First-principles data

Q: What does r2SCANh give for ordered In0.6Ga0.4P (space group Imm2)?
A: The calculated minimum vertical band gap is 1.835 eV.

Q: What does PET-OMAD-S (machine-learned potential) give for TiSnS2Se2 (space group Imm2)?
A: The bulk elastic modulus is 37 GPa.

Q: What does MACE-MPA-0 (machine-learned potential) give for gamma′-Ni3Al (space group Pm-3m) (+1.6% biaxial strain in the (001) plane)?
A: The lowest ω_opt(Γ) (< 0 if imaginary) is 169.2 1/cm.

Q: What does DFT (LDA) give for ordered ZrSSe0.5Te0.5 (space group P3m1)?
A: The formation energy is -1.4 eV per atom.